Within BLYP, Ba3TaN3 (Cmcm) (remark: doubtful: it includes the strain energy of another functional's geometry) is found to have a heat of formation of -1.18 eV per atom. Within GGA-PBEsol, H substituting for O (3-fold site) in M-YTaO4 (C2/c) (1 in 16) is found to have a net spin magnetic moment per cell of 1 μB.